Computed values

- Cd5ZnSe3Te3 in P3m1: PET-MAD-S 1.6 (machine-learned potential) Hill shear modulus 14.35 GPa, Hill-averaged Young's modulus 38.75 GPa, single-crystal elastic constant C11 63.72 GPa, single-crystal elastic constant C12 33.31 GPa, single-crystal elastic constant C13 29.37 GPa, single-crystal elastic constant C33 77.43 GPa
- Fe2Sb3 in R-3c, +1.5% (0001) biaxial strain: BLYP net magnetic moment μ 0.2 μ_B/atom
- ScSCl in Pmmn: PET-OMAD-S+D3(BJ) (machine-learned potential) formation energy from the elements -2.2 eV atom⁻¹
- LaYGeN2O2 in P3m1: DD-r2SCANH calculated energy gap 3.3 eV
- Sc5InN6 in P4/mmm: LDA (remark: doubtful: it includes the strain energy of another functional's geometry) formation energy from the elements -2.1 eV atom⁻¹
- Cs3PO2S2 in Imm2: r2SCAN formation energy from the elements -1.8 eV atom⁻¹
- Hg3SnSe2Te2 in P4/mmm, in the Pb3SnSe2Te2 lattice: r2SCAN DOS within ~0.2 eV of EF 0.453 states/eV per atom
- Pb5Sn2Se7 in Immm, Immm-ordered, unlike-pair fraction 48%: r2SCAN mass density 7.500 g/cm³, nearest-neighbor distance averaged over all atoms 3.047 angstrom, length of lattice vector a 4.337 angstrom, b lattice parameter 6.138 angstrom, unit-cell parameter c 30.38 angstrom
- rock-salt NaCl in Fm-3m, +0.75% biaxial strain in the (110) plane: GW (G0W0 from PBE) calculated Eg (direct) 7.977 eV; vs observed: unstrained NaCl (rock-salt, Fm-3m): band gap 8.5 eV (approximate)
- purple plague (AuAl2) in Fm-3m, +1% uniaxial strain along [110]: MACE-MPA-0 (machine-learned potential) energy relative to the unstrained structure 0.765 meV per atom, uniaxial stress (tension positive) 1.329 GPa
- CoPdNi4 in C2/m, -1.5% [100] uniaxial strain: PBEsol net magnetic moment μ 0.8 μ_B/atom
- MnFe3Al2 in Cmmm, under 8 GPa pressure: CHGNet 0.3.0 (machine-learned potential) volume per atom 11 Å³/atom